Crystal & Space group & Method & Remark & Largest spin moment on one atom [μB] \\
\hline
ScFeB2O6 & R-3 & DSH & not the ground state & 4.433 \\